DFT results

With r2SCAN with half a core hole, we obtain for an O atom (neighbours Ga at 1.92 Å (which has 5 O), In at 2.09 Å (5 O), In at 2.16 Å (6 O), In at 2.47 Å (5 O); 3.69 Å from the defect) at an O vacancy (charge +2; the missing O was bonded to 2 In and 2 Ga; nearest metals In at 2.2 Å, Ga at 2.2 Å, Ga at 2.3 Å, In at 2.4 Å and In at 3.0 Å) in In-Ga-Zn oxide (amorphous, 3:2:1 metal atomic ratio) (1 eV broadening applied, energy calibrant: measured ZnO peak) (remark: not checked against measurements; a learned potential made the glass; includes a lasting rearrangement of the glass) a σ_peak (O K-edge absorption, 1st of 3 peaks) of 0.57 Mb, a σ_peak (O K-edge, 2nd of 3 peaks) of 1.25 Mb and a photoabsorption cross-section σ at the 3rd of 3 O K-edge peaks of 0.44 Mb.
With r2SCAN meta-GGA, we obtain for ZrN (space group Fm-3m, cubic) (relaxed [100] tensile loading at a fixed hydrostatic pressure of −2 GPa, stress and strain measured from equilibrium at that pressure) (remark: not checked against measurements; in r2SCAN an instability sets in before the peak) an ideal tensile strength σ_ideal at the first Cauchy stress maximum of 28.5 GPa and a nominal tensile strain at the stress maximum of 12.5 %.
With PBEsol on HSE06 geometries, we obtain for the Sc_Zr–Ti_Zr complex in monoclinic ZrO2 (charge 0, spin 1/2, about C1 symmetry, nucleus: Zr with 7 O at 2.04 to 2.26 Å, 2.18 Å from the atom with the most spin) (remark: a lower, rearranged state exists; the isotropic part is numerically unsure by about 3 MHz; the isotropic part lacks core polarization) an isotropic component of the ⁹¹Zr hyperfine tensor of 7.98 MHz.
Calculations on a C atom (in C6H17N3Zr; bonded to 2 H, N and Zr) of the adsorbed product of the step O-Zr(NMe2)3* + O → O-Zr(NMe2)2(NMeCH2)* + OH (earlier: Zr(NMe2)4 binds at O-H and loses NMe2 as HNMe2) on α-cristobalite SiO2(101) with 4.9 single silanols per nm² (coverage 0.61 per nm²) with PBEsol ΔSCF on r2SCAN+rVV10 geometries (remark: not checked against measurements; the product may have lower forms; less sure, as electrons probably drifted into a level that the hole pulls down) yield a C 1s BE shift relative to the average over 8 C atoms with 3 H and one N neighbor in free Zr(NMe2)4 molecules of -1.16 eV.